W segregated to the coincidence interface between Ir(111) and TiN(001), one impurity atom per 1.02 nm², near-coincidence match of 16:11 surface cells, in-plane rotation 4.3°, misfit accommodated by straining TiN 3.6% and 0.3% | GGA-PBEsol (remark: the same calculation in r2SCAN missed its lab check; an idealized interface, with no sites tried inside the TiN) | Rice-Wang change in the work of separation per solute atom (negative if embrittling) (solute on the Ir fracture surface) -0.12 eV
Se solute at the Σ9(114)[1$\bar{1}$0] STGB in bcc Mo, one impurity atom per 0.84 nm² | r²SCAN (remark: only its sign was checked against measurements) | Rice-Wang change in the work of separation per solute atom (negative if embrittling) (solute left where the cleavage finds it) -2.73 eV | change in the work of separation per area (solute left where the cleavage finds it) -0.52 J/m²
Si replacing Al at the metastable variant of the coincidence interface between θ-CuAl$_{2}$(001) with Al termination and WC-type TaN(0001) with N termination, one impurity atom per 1.08 nm², near-coincidence match of 3:15 surface cells, in-plane rotation 15°, misfit accommodated by straining TaN 0.1% and -3.7% | RPBE (remark: the same calculation in r2SCAN missed its lab check; an idealized interface, with no sites tried inside the TaN; the clean interface may be only metastable; a lower structure may exist; the fracture surfaces are metastable; a lower, rearranged form isn't counted; the conductor would break within itself first) | Rice-Wang change in the work of separation per solute atom (negative if embrittling) (solute on the CuAl2 fracture surface) -0.08 eV
Co on the Si site at the tetragonal WSi$_{2}$(110)/Si-terminated 3C-SiC(111) coincidence interface, one impurity atom per 0.71 nm², near-coincidence match of 4:9 surface cells, in-plane rotation 0.2°, misfit accommodated by straining SiC -1.7% and -2.5% | r²SCAN (remark: this method missed its lab check; an idealized interface, with no sites tried inside the SiC; may not be fully relaxed) | Rice-Wang change in the work of separation per solute atom (negative if embrittling) (solute on the WSi2 fracture surface) -0.22 eV | change in the work of separation per area (solute on the WSi2 fracture surface) -0.05 J/m²
grain-boundary In in fcc Cu (Σ7 twist, (111) plane), one impurity atom per 1.16 nm² | RPBE (remark: only its sign in r2SCAN was checked against measurements) | Rice-Wang change in the work of separation per solute atom (negative if embrittling) (solute at its most stable site on either fracture surface) -0.81 eV
W at the coincidence interface of Ir(111) with cubic (3C) SiC(111) terminated by Si, one impurity atom per 0.77 nm², near-coincidence match of 4:3 surface cells, in-plane rotation 30°, misfit accommodated by straining SiC 1.9% and 1.9% | RPBE (remark: the same calculation in r2SCAN missed its lab check; an idealized interface, with no sites tried inside the SiC; the conductor would break within itself first; includes a transfer of charge that parted faces wouldn't have) | Rice-Wang change in the work of separation per solute atom (negative if embrittling) (solute on the SiC fracture surface) 3.50 eV
interstitial C at the coincidence interface of Al3Sc(111) with N-terminated wurtzite AlN(000-1), one solute atom per 1.16 nm², matched at 4:13 surface cells, rotated by 13.9°, AlN strained by 3.2% and 3.2% | GGA-PBEsol (remark: the same calculation in r2SCAN missed its lab check; an idealized interface, with no sites tried inside the AlN; the conductor would break within itself first; the fracture surfaces are metastable) | Rice-Wang change in the work of separation per solute atom (negative if embrittling) (solute on the Al3Sc fracture surface) 0.31 eV